Simulation summary

1. rhombohedral intermetallic Nb<sub>2</sub>V<sub>3</sub>Al (R-3m, no. 166), molybdenum substituting for vanadium, 1 out of 12: PET-OMAD-S (machine-learned potential) ΔE<sub>sub</sub> -0.14 eV
2. In<sub>4</sub>NP<sub>3</sub>, (11-20) slab, ≈10 Å thick, P → As substitution at the outermost P sites: DFT (PBEsol) IP 5.04 eV
3. hexagonal intermetallic Mg<sub>4</sub>Zn<sub>3</sub> (P6<sub>3</sub>/m, no. 176), (0001) face, film thickness 11.5 Å: r2SCAN+D3(BJ)-ATM surface formation energy 0.86 J m-2
4. Hf4Fe (I4/m): hybrid DFT (HSE06) electronic DOS in a window of about ±0.2 eV centered on the Fermi energy 0.794 states/eV per atom, largest local magnetic moment (spin contribution) 1.767 Bohr magnetons
5. rhombohedral CdCN<sub>2</sub> (R-3m, no. 166), manganese substituting for cadmium, Mn doping level: 25%: hybrid DFT (HSE06) computed largest energy gap near the Fermi level 2.816 eV, computed ε(lowest unoccupied) − ε(highest occupied) 2.816 eV, net spin magnetisation per cell 5 Bohr magnetons, largest local magnetic moment (spin contribution) 4.504 Bohr magnetons
6. tetragonal KGaPo<sub>2</sub> (I4/mcm, no. 140), (100) face, film thickness 8.7 Å: DFT (PBEsol) E<sub>vac</sub> − E<sub>CBM</sub> 3.87 eV
7. tetragonal CsO<sub>4</sub>Br (I4<sub>1</sub>/amd, no. 141), (001) face, film thickness 7.4 Å: r2SCAN+D3(BJ) surface formation energy 0.17 J m-2
8. tetragonal intermetallic NiAu<sub>2</sub> (I4/mmm, no. 139), (110) face, film thickness 10.0 Å: DFT (LDA) (remark: doubtful: it includes the strain energy of another functional's geometry) surface formation energy 1.75 J m-2